DFT (r2SCAN) predicts that PtAu15 (space group P-6m2) has a plasma energy ħω_p of 7.33 eV, an RMS Fermi velocity of 11.0 ×10⁵ m/s, a bulk resistivity × electron mean free path of 10.5 ×10⁻¹⁶ Ω m², an ωp,min of 7.24 eV, a largest principal plasma frequency of 7.38 eV and a resistivity–mean free path product along the best axis of 10.4 ×10⁻¹⁶ Ω m².